At the r2SCAN level, amorphous Si0.53Al0.47O1.24N0.35 (remark: a learned potential made the glass) shows a static k value of 7.103. According to r2SCAN+rVV10, amorphous Hf0.68Zr0.17Al0.1Si0.05O0.78N0.78 (remark: a learned potential made the glass) has a harmonic vibrational heat capacity per unit mass at 100 K of 0.119 J g⁻¹ K⁻¹, a harmonic vibrational heat capacity per unit mass at 150 K of 0.176 J g⁻¹ K⁻¹, a harmonic vibrational heat capacity per unit mass at 200 K of 0.223 J g⁻¹ K⁻¹, a harmonic vibrational heat capacity per unit mass at 250 K of 0.259 J g⁻¹ K⁻¹, a harmonic vibrational heat capacity per unit mass at 300 K of 0.286 J g⁻¹ K⁻¹ and a harmonic vibrational heat capacity per unit mass at 400 K of 0.321 J g⁻¹ K⁻¹.